Q: What does HSE06 give for CoPdCu in Imm2 (remark: doubtful: it relaxed to a cell whose proportions differ from the given one's by over 8%)?
A: The formation energy is -0.2 eV atom⁻¹.

Q: What does r²SCAN+SOC give for MgCuInSn in P3m1?
A: The formation energy is -0.1 eV atom⁻¹.

In the lab, MgMoO4 (C2/m) shows a formation enthalpy of -341.2 kcal/mol (298 K, EMF).
Q: What does r²SCAN give for MgMoO4 in I41/amd (remark: doubtful: it includes the strain energy of another functional's geometry)?
A: The formation energy is -2.5 eV atom⁻¹.

Task: estimate the HSE06+D3(BJ) result for GeGaAsSe in P3m1 (remark: doubtful: it includes the strain energy of another functional's geometry).
Answer: formation energy -0.3 eV atom⁻¹

Task: estimate the TM result for Be₂Sn₂BiSb₃ in C2 (remark: doubtful: it includes the strain energy of another functional's geometry).
Answer: formation energy 0.1 eV atom⁻¹

Task: estimate the HSE06 result for Pb₄CdTe₅ in I4/m.
Answer: formation energy -0.4 eV atom⁻¹

In the lab, Ga2S3 (Cc) shows a formation enthalpy of -122.8 kcal/mol, or -1.065 eV/atom (298 K).
Q: What does LDA give for α′-Ga₂S₃ in Cc?
A: The formation energy is -0.8 eV atom⁻¹.

Q: What does PBEsol give for LiAgO₂ in C2/c?
A: The formation energy is -0.8 eV atom⁻¹.

Q: What does r²SCAN give for CdAt2 in I-42d?
A: The formation energy is -0.8 eV atom⁻¹.

Task: estimate the SevenNet-0 (machine-learned potential) result for Al3GaS4Se2 in Cm.
Answer: formation energy -0.9 eV atom⁻¹

Q: What does r²SCAN+rVV10 give for TaNb₂S₂Se₄ in P3m1?
A: The formation energy is -1.0 eV atom⁻¹.

Task: estimate the AM05 result for Ca₃MgC₈ in Immm (remark: doubtful: it includes the strain energy of another functional's geometry).
Answer: formation energy 0.3 eV atom⁻¹

Task: estimate the PET-MAD-S 1.6 (machine-learned potential) result for Rb₄IBr₃F₄ in Amm2.
Answer: formation energy -2.1 eV atom⁻¹

Q: What does r²SCAN give for Hf₄VMo₃Ga₄ in I4̄2m?
A: The formation energy is -0.4 eV atom⁻¹.

Q: What does PET-OMat-S (machine-learned potential) give for Ta₄NbMo₂ in Cmmm?
A: The formation energy is 0.0 eV atom⁻¹.

Task: estimate the HSE06 result for W₃P₂N in R32 (remark: doubtful: it includes the strain energy of another functional's geometry).
Answer: formation energy -0.1 eV atom⁻¹

Q: What does HSE06 give for HfFe₅ in Cmmm?
A: The formation energy is 0.0 eV atom⁻¹.

Q: What does r²SCAN+D3(BJ)-ATM give for SnSi2Ge3N8 in Pm (remark: doubtful: it includes the strain energy of another functional's geometry)?
A: The formation energy is -0.5 eV atom⁻¹.

Q: What does MACE-MPA-0 (machine-learned potential) give for GdSnC in P4/nmm?
A: The formation energy is 0.3 eV atom⁻¹.

Q: What does PET-MAD-S 1.6+D3(BJ) (machine-learned potential) give for Cd₃ZnSTe₃ in P3m1?
A: The formation energy is -0.6 eV atom⁻¹.

Task: estimate the HSE06 result for Nb₄Rh₄Ga₂BiSb in I4̄.
Answer: formation energy -0.6 eV atom⁻¹

Task: estimate the PBEsol result for IrPTe in Pmn2₁.
Answer: formation energy -0.5 eV atom⁻¹

Task: estimate the PBEsol result for Sc₅YN₆ in P3̄m1.
Answer: formation energy -2.0 eV atom⁻¹

Q: What does GAM give for MgPd₃Pt₂ in P3̄m1?
A: The formation energy is -0.2 eV atom⁻¹.

Q: What does LDA give for W₄NiGaC₂ in P6̄m2?
A: The formation energy is 0.1 eV atom⁻¹.

Task: estimate the PET-OMat-S (machine-learned potential) result for TiRuNiAl in F4̄3m.
Answer: formation energy -0.7 eV atom⁻¹

Q: What does SevenNet-0 (machine-learned potential) give for MnCr2S4 in P-1 (remark: doubtful)?
A: The formation energy is -0.7 eV atom⁻¹.

Task: estimate the PET-OMat-S (machine-learned potential) result for RbMg₄P₂Bi in P4/mmm.
Answer: formation energy -0.5 eV atom⁻¹

Q: What does HSE06 give for La₂RhAuC in P4/mmm?
A: The formation energy is -0.6 eV atom⁻¹.

Q: What does HSE06 give for RbY₂CsS₄ in P6̄m2?
A: The formation energy is -2.1 eV atom⁻¹.

Q: What does r²SCAN give for SrCaNI in P-3m1?
A: The formation energy is -1.4 eV atom⁻¹.

Q: What does PBEsol give for LuZr₃N₄ in Pm3̄m?
A: The formation energy is -1.9 eV atom⁻¹.